Calculated properties

## monoclinic Mo6MnFeAl4C4 [Cm], under uniaxial strain of +2.4% in the [010] direction
DFT (PBEsol) results
density of electronic states g(E) within roughly 0.4 eV on either side of the Fermi level: 0.548 states/eV per atom
spin polarisation near the Fermi level: -18.84 %
largest atomic spin magnetic moment: 1.576 μ_B
strain energy: 5.804 meV atom⁻¹
stress along the uniaxial loading direction (positive for tension): 6.131 GPa